According to r2SCAN+rVV10, CsBaPuCl₆ (P3̄1c) has a magnetisation of 0.17 T.
At the r²SCAN level, MnPd₃Cu₂ (Cmmm) shows a states at the Fermi level of 0.16 per eV per atom.